amorphous In-Zn oxide (In:Zn = 1:2), Zn atom (neighbours O at 1.94, 1.97 and 1.98 Å; H at 1.66 Å; nearest metal Zn at 2.86 Å; 1.66 Å from the defect) at an O vacancy holding one H (charge -1; as H on metal; the missing O was bonded to 2 In and 2 Zn; nearest metals Zn at 1.9 Å, In at 2.1 Å, Zn at 2.4 Å, In at 2.5 Å and Zn at 2.9 Å) by LAK on r2SCAN geometries (remark: such values missed their lab check; a learned potential made the glass; it may ionize in a larger cell; metals trap two of the electrons, and in HSE06 such forms are almost never as stable as charge +1; includes a lasting rearrangement of the glass) → ⁶⁷Zn C_Q -12.4 MHz, electric field gradient asymmetry parameter 0.72
O vacancy with added NH near the a-Al2O3/a-In3GaZn2O8 interface, distance from interface 1 into the amorphous In3GaZn2O8: 0.4 Å by HISS (remark: one site in one model; a lower structure may be missing; the passivant doesn't stay bonded at the defect; includes a wider rearrangement of the stack; an unsure charge correction; not checked against measurements) → passivation reaction energy (exothermic negative), chemical potentials from N2 and H2 molecules, Fermi level at midgap of amorphous In3GaZn2O8 0.54 eV, E_pass for NH3 passivation with H2 evolution, negative if exothermic, E_F = midgap of amorphous In3GaZn2O8 1.77 eV
cubic SrTiO3 (Pm-3m), Be on Ti's site, with the pure elements as reservoirs by r2SCAN with HSE06 band edges (remark: not checked against measurements) → formation energy with the Fermi level at midgap 5.71 eV, preferred defect charge q with the electron chemical potential at mid-gap -2 e
anatase (TiO2), substitutional Zn on the Ti site, total magnetic moment 1 μB for q = -1 and 0 μB for q = -2 by hybrid DFT (HSE06) (remark: one charge is never the lowest (negative U)) → generalised configuration coordinate offset ΔQ between the -1 and -2 charge states 2.68 amu^½ Å, maximum atomic displacement between charge states -1 and -2 0.22 Å
the gas-phase abstraction Ru(cod)(CO)3 + OH → Ru(cyclo[CH2CH2CHCHCH2CHCHCH])(CO)3 + H2O, cod: 1,5-cyclooctadiene by ωB97X-D3(BJ) → Hirshfeld charge of Ru in the first product 0.29 e, length of the new oxygen–hydrogen bond in the second reaction product 0.96 Å, BO_Mayer(O–H) of the new bond in product 2 1.00, Hirshfeld (stockholder) charge on the second product's O atom -0.33 e
rutile TiO2/SnO2 (100) superlattice, P2/m symmetry, alternating blocks of 7 and 1 cation planes, mechanically free by r2SCAN+rVV10 (remark: not checked against measurements; the rutile cell can't hold a distortion that may lower it) → average bond length at the Ti sites 1.959 Å, minimum first-shell bond length R_min of Ti 1.947 Å, effective coordination number of Ti 6, largest deviation of Ti from its ideal lattice site 0.10 Å, average bond length at the Sn sites 2.035 Å, minimum first-shell bond length R_min of Sn 2.019 Å
β-Si3N4(0001) with 6.0 F and 6.0 NH per nm², ligand transfer F* + SiCl3(CH3) → Cl* + SiFCl2(CH3), which hands Cl to a top Si atom (originally bonded to 3 N and 1 F), 1.50 nm² cell by r2SCAN+rVV10 → zero-point correction to the activation barrier from the adsorbed state 0.00 eV, ZPE correction to E_TS (referenced to separated reactants) 0.01 eV, zero-point correction to the adsorption energy before reaction 0.02 eV, ΔE_ZPE for the reaction, from isolated reactants to isolated products -0.01 eV
cubic ScAl3 (Pm-3m, No. 221), randomly distributed Si_Al substitutional defects, 5.8 defects per 100 lattice sites, i.e. 8% of the Al sublattice by r2SCAN on PBEsol geometries → DOS at E_F 0.32 states/(eV atom)
glassy Ga2O3, O atom (bonded to 3 Ga; 3.68 Å from the defect) at interstitial H (charge +1; as a hydroxyl; nearest metals Ga at 2.3 Å, Ga at 2.4 Å, Ga at 2.4 Å, Ga at 2.5 Å and Ga at 2.9 Å) by HSE06 on r2SCAN geometries (remark: such values missed their lab check; a learned potential made the glass) → NQCC C_Q for ¹⁷O 5.36 MHz
clean α-Al2O3(1-102) surface, ordered monolayer of the alcohol C10H5F17O (R-OH → RO* + H*, R = 1H,1H,2H,2H-perfluorodecyl, H* on a surface anion), coverage 2.74 molecules nm⁻², 2 per surface cell by rev-vdW-DF2 (remark: not checked against measurements) → ΔE_rxn per molecule (vs uncoated surface + gas, negative if favourable) -2.38 eV, energy change per unit area on reaction of the gas with the uncoated surface (negative if energy is released) -6.5 eV/nm²
reaction Ru(tmm)(CO)3* → Ru(CH2C(CH)CH2)(CO)3* + H* on Ru(10-15) precovered with 8.9 CO per nm², 1.69 nm² cell, tmm: trimethylenemethane by harmonic transition-state theory on optB88-vdW//rev-vdW-DF2 (remark: the same calculation in rev-vdW-DF2 missed its lab check on clean surfaces' barriers; an adsorbed state may be short-lived; may be too fast, as any rise to the separated fragments isn't counted) → log10 of the forward rate constant in s⁻¹ at 200 °C 2.0, log10 of the forward rate constant in s⁻¹ at 300 °C 4.0, log10 of the forward rate constant in s⁻¹ at 400 °C 5.4
zircon (ZrSiO4), pair made of an O monovacancy and substitutional Y on the Zr site, charge 0, spin 1/2, about Cs symmetry, nucleus: Zr with 7 O at 2.08 to 2.25 Å, 3.14 Å from the atom with the most spin by r2SCAN on HSE06 geometries (remark: this charge is never the stable one; the isotropic part is numerically unsure by about 3 MHz; the isotropic part lacks core polarization; in a test radical the isotropic part was over 25% off the all-electron value) → isotropic hyperfine parameter a for zirconium-91 5.40 MHz
gaseous TeH(hmds)⁺, doublet, cation of: (bis(trimethylsilyl)amido)hydridotellurium by ωB97X-D3(BJ) → ZPVE 6.483 eV
bixbyite In2O3, substitutional As on the O site, charge +2, spin 1/2, about C1 symmetry, nucleus: O with 1 As at 1.79 Å and 2 In at 2.23 to 2.24 Å, 1.79 Å from the atom with the most spin by hybrid DFT (HSE06) (remark: this charge is never the stable one) → ¹⁷O Fermi contact term -9.10 MHz, ¹⁷O anisotropic HFCC A_aniso (A∥ = A_iso + 2A_aniso) -15.0 MHz, electric quadrupole interaction constant eQV_zz/h of O-17 -7.03 MHz, asymmetry parameter η 0.78, N↑ − N↓ in the atom's Voronoi cell 0.079 electrons, N_s↑ − N_s↓ in the atom's PAW sphere 0.002 electrons
α-cristobalite SiO2(101) with 4.9 single silanols per nm², band of the O-H stretch of OH bonded to Hf and Ta (one mode per cell) at the reacting site after the step Ta-O-H* + HfCl4 → Ta-O-HfCl3* + HCl (earlier: TaCl5 binds at O-H and loses Cl as HCl, then H2O replaces the grafted group's Cl with OH, releasing HCl (four times)), 1.6 nm² cell by rev-vdW-DF2 (remark: such values missed their lab check in r2SCAN+rVV10; the product may have lower forms) → harm. freq. 3680 cm^-1
Cl on O's site in amorphous InGaZnO4, at an O site originally bonded to Zn at 1.97 Å, In at 2.06 Å, In at 2.20 Å, In at 2.21 Å by DFT (r2SCAN) (remark: a learned potential made the glass; not checked against measurements; one site in one model) → Fermi level, counted upwards from the conduction band minimum, at which the ion takes two electrons and parts into a neutral O vacancy and a distant ion (charge +1) 0.10 eV